Crystal  Symmetry  Functional  Hole mass (harmonic mean over directions) [m_e]
ZnN6  C2  r²SCAN  1.710
RbSc5Te8  C2/m  r²SCAN  0.259